With GGA-PBEsol, we obtain for the (001) orthorhombic Ti3VC3 surface in Cmcm (slab thickness = 4.3 Å) a surface energy of 1.98 J/m2. With GGA-PBEsol, we obtain for the (001) tetragonal CsLiCl2 surface in P4/nmm (slab thickness = 9.4 Å) a surface energy of 0.09 J/m2. Calculations on the (001) tetragonal TaNb2 surface in I4/mmm (slab thickness = 9.8 Å) with MS-PBEl (remark: doubtful: it includes the strain energy of another functional's geometry) yield a surface energy of 2.41 J/m2. With r²SCAN, we obtain for the (010) orthorhombic Zr3S surface in Cmcm (slab thickness = 15.0 Å) a surface energy of 1.88 J/m2.